First-principles data

compound  space group  theory  remark  result
Nb2VAu  P4/mmm, tetragonal  PBEsol  -  elastic constant C13 172.5 GPa; elastic constant C33 217.9 GPa; elastic constant C44 35.40 GPa; Drude plasma energy (mean over directions) 5.091 eV; Drude plasma energy (in the basal plane) 4.857 eV; Drude plasma energy (along c) 5.529 eV
Sc2In2AlN5  R-3m, rhombohedral  PBEsol  -  elastic constant C13 101.6 GPa; elastic constant C33 406.3 GPa; elastic constant C44 106.8 GPa; Poisson's ratio (Hill average) 0.257; longitudinal speed of sound in a polycrystal 7.664 km/s; transverse speed of sound in a polycrystal 4.380 km/s
MgRh2Al  P4/mmm, tetragonal  HSE06  -  elastic constant C13 98.39 GPa; elastic constant C33 262.9 GPa; elastic constant C44 98.51 GPa; Poisson's ratio (Hill average) 0.253; longitudinal speed of sound in a polycrystal 6.145 km/s; transverse speed of sound in a polycrystal 3.533 km/s
NaRhF6  R-3  PBEsol  -  elastic constant C13 5.96 GPa; elastic constant C33 18.39 GPa; elastic constant C44 11.12 GPa; largest spin moment on one atom 1.033 μB; Poisson's ratio (Hill average) 0.115; longitudinal speed of sound in a polycrystal 2.022 km/s
CaAl2Te4  I422, tetragonal  PBEsol  -  elastic constant C13 17.23 GPa; elastic constant C33 86.36 GPa; elastic constant C44 20.91 GPa; Poisson's ratio (Hill average) 0.275
MgPt2Al  P4/mmm, tetragonal  HISS  -  elastic constant C13 119.1 GPa; elastic constant C33 244.9 GPa; elastic constant C44 84.25 GPa; Poisson's ratio (Hill average) 0.285; longitudinal speed of sound in a polycrystal 4.685 km/s; transverse speed of sound in a polycrystal 2.567 km/s
HfAgSn2  P4/mmm, tetragonal  PBEsol  -  elastic constant C13 80.35 GPa; elastic constant C33 143.6 GPa; elastic constant C44 32.22 GPa; Drude plasma energy (mean over directions) 5.614 eV; Drude plasma energy (in the basal plane) 5.633 eV; Drude plasma energy (along c) 5.575 eV
LaHBrI  P6_3mc, hexagonal  rVV10  -  elastic constant C13 10.85 GPa; elastic constant C33 32.53 GPa; elastic constant C44 8.44 GPa; Poisson's ratio (Hill average) 0.255
PoGa2Se4  I4/m, tetragonal  LDA  -  elastic constant C13 14.11 GPa; elastic constant C33 87.48 GPa; elastic constant C44 19.08 GPa; Poisson's ratio (Hill average) 0.177; longitudinal speed of sound in a polycrystal 2.991 km/s; transverse speed of sound in a polycrystal 1.874 km/s
BeZnGe2N4  I-4  PBEsol  -  elastic constant C13 144.5 GPa; elastic constant C33 300.2 GPa; elastic constant C44 163.4 GPa; Poisson's ratio (Hill average) 0.244; longitudinal speed of sound in a polycrystal 7.872 km/s; transverse speed of sound in a polycrystal 4.580 km/s
La2Cr2O3Te2  I4/mmm, tetragonal  PBEsol  not the ground state  elastic constant C13 42.63 GPa; elastic constant C33 74.98 GPa; elastic constant C44 43.95 GPa; largest spin moment on one atom 2.478 μB; Poisson's ratio (Hill average) 0.254; longitudinal speed of sound in a polycrystal 3.866 km/s
TiSi6C7  R3m  PBEsol  -  elastic constant C13 73.68 GPa; elastic constant C33 491.5 GPa; elastic constant C44 24.52 GPa; Poisson's ratio (Hill average) 0.324